With DFT (r2SCAN), we obtain for the (11-23) surface of Nd2Fe15Co2 (R-3m) a surface energy of 1.9 J/m2. Calculations on a (1 0 2) slab of tetragonal Li2Sr2Nb3O10 (I4/mmm) with DFT (r2SCAN) yield a surface energy of 1.1 J/m2. Calculations on monoclinic MnCrF5 (C2/c) (transition: Curie) with r2SCAN+U fit to orders yield a Curie-Weiss temperature by the fit to orders of 17 K. In the lab, MnCrF5 (phase not stated) shows a Curie-Weiss temperature of -16 K (magnetic susceptibility). Calculations on tetragonal KNb4O5F (P4/mmm) with PBEsol+DMFT at 600 K, paramagnetic yield a mass enhancement by DMFT of 1.16, an electronic heat capacity coefficient γ by DMFT, per formula unit of 7.7 mJ/(mol K²), an instantaneous local moment by DMFT of 1.537 μB, a lasting local moment by DMFT of 0.15 μB and a paramagnet's gap by DMFT of 0.0 eV. Calculations on a (0 1 0) slab of monoclinic tetrafluorobenzoquinone (C6O2F4) (P2_1/c) with r2SCAN+rVV10 yield a surface energy of 0.2 J/m2. With DFT (r2SCAN), we obtain for tetragonal AgHg2GaS4 (I-42m) a magnetic moment of 0.0 μB/atom. With DFT (r2SCAN), we obtain for monoclinic CaPrNi2O6 (P2_1/m) a density of 6.16 g/cm³, an energy above competing phases of 34 meV/atom and a states at Fermi level of 0.16 per eV per atom. With DFT (r2SCAN), we obtain for orthorhombic Li2BeCl4 (Pnma) a shear modulus of 16 GPa and a Young's modulus of 40 GPa. With diffusion Monte Carlo on cohesion (with LDA's fixed nodes), we obtain for Na2BaMg(PO4)2 (P-3) a cohesive energy by diffusion Monte Carlo of 5.35 eV per atom. With an optimally tuned hybrid (PBE-based, with a spin-orbit correction), we obtain for tetragonal AgInSiS4 (I-4) a calculated excess of the least direct gap over the band gap, by the optimally tuned hybrid of 0.35 eV. With DFT (r2SCAN), we obtain for the (130) surface of Mn9Fe4Ga11 (Cmmm) a surface energy of 1.4 J/m2. Calculations on a (1 1 0) slab of orthorhombic Ta3Nb2B6 (Amm2) with DFT (r2SCAN) yield a surface energy of 3.1 J/m2. With DFT (r2SCAN), we obtain for tetragonal Ti10FeSb5 (I422) a density of 6.62 g/cm³, an energy above competing phases of -6 meV/atom, a cohesive energy of 4.54 eV/atom and a states at Fermi level of 0.74 per eV per atom. Calculations on tetragonal Al2CS (I-42d) with AFQMC on cohesion (against r2SCAN) yield a correction by AFQMC to the cohesive energy of 0.02 eV per atom. Calculations on tetragonal FeCo8 (I4/mmm) with DFT (r2SCAN) yield a magnetic moment of 2.0 μB/atom. With the Wannier-Mott model (on r2SCAN's masses and permittivity), we obtain for monoclinic BaRh2Si9 (C2/c) (remark: by the Wannier-Mott model) a calculated binding energy of the exciton that the optical gap counts of 0.00 eV.